Simulation summary

| crystal | symmetry | functional | result |
|---|---|---|---|
| CaPt₄Ga₆ | P-6m2, No. 187 | r2SCAN meta-GGA | mean Bader atomic volume of calcium 13.6 Å^3; mean Bader atomic volume of platinum 22.9 Å^3; mean Bader atomic volume of gallium 13.6 Å^3 |
| Pt₇InP₂ | I4/mmm, No. 139 | r2SCAN meta-GGA | C_abs/V of a small sphere in water (400–700 nm) 15 μm²/μm³; C_abs/V of a small sphere in water (700–1350 nm) 3.8 μm²/μm³ |
| YSc₂HfAs₄ | P2/m, No. 10 | r2SCAN meta-GGA | single-crystal elastic constant C11 183 GPa; single-crystal elastic constant C12 48.3 GPa; single-crystal elastic constant C13 62.9 GPa; single-crystal elastic constant C22 183 GPa; single-crystal elastic constant C23 63.3 GPa; single-crystal elastic constant C33 168 GPa |
| Ca₂MgAu₂In₃ | Cm, No. 8 | r2SCAN meta-GGA | reflectance dip wavelength 670 nm; reflectance R(λ_dip) 55 % |
| C₃H₁₀Cl₅Hg₂N | P-1, No. 2 | HSE06 hybrid DFT | computed Eg (direct) 4.25 eV; computed E_gap with SO coupling 4.14 eV; computed smallest direct gap including spin–orbit coupling (SOC) 4.23 eV |
| PbNiAtO6 | P312 | r2SCAN+U | computed band gap 0.00 eV |
| Cu(SO₄)₂ | C2/m, No. 12 | r2SCAN+rVV10 | magnetic moment per atom 0.00 Bohr magnetons per atom |
| SrAgIn | Imm2, No. 44 | r2SCAN meta-GGA | spectral width of the indefinite-permittivity range 0.00 eV; mean interband ε″ (800–2500 nm) 27 |